DFT results

bare W(110) versus amorphous Si3N4 with 4.3 NH2 and 4.3 NH per nm², initial uptake of Mo(CO)6 after the inhibitor iodoethane (100 Pa; a full layer wherever it stays), precursor at 10 Pa by transition-state theory on r²SCAN+rVV10 (no better than guessing on published processes) (remark: this method missed its lab check on sticking probabilities; first steps on ideal surfaces, not a film's selectivity; one patch of a glass that a learned potential made; the slab has a lower form; this approach missed its lab check on selectivity; uptake on W(110) is rough) → log10 of the uptake selectivity for W(110) over Si<sub>3</sub>N<sub>4</sub> (ratio of rates) at 150 °C 4.6, log10 of the uptake selectivity for W(110) over Si<sub>3</sub>N<sub>4</sub> (ratio of rates) at 250 °C 2.6